DFT results

formula; symmetry; method; formation energy from the elements [eV atom⁻¹]
zirconium monosulfide (ZrS); P4/nmm; hybrid DFT (HSE06); -1.6
ScTi3; Cmcm; DFT (PBEsol); 0.0